Computed values

Ag4Cu5Al3 in #156 was studied in DFT (r2SCAN), where its V/N equals 14 Å^3/atom.